DFT results

vacuum-separated HfO$_2$ (011) slab containing 4 cation planes and constructed from the non-centrosymmetric orthorhombic structure (space group Pca2_1), c-axis polarization, per 37 Å² cell: 1 extra F⁻ on the positive side, 1 F in place of O on the negative side
functional: r²SCAN+rVV10
remark: not checked against measurements; the k-mesh can miss a band edge
ionisation energy (polarization's positive face): 8.33 eV
ionisation energy (polarization's negative face): 6.44 eV
electron affinity (polarization's positive face): 3.81 eV
electron affinity (polarization's negative face): 1.92 eV
theoretical band gap (counting any surface states): 4.52 eV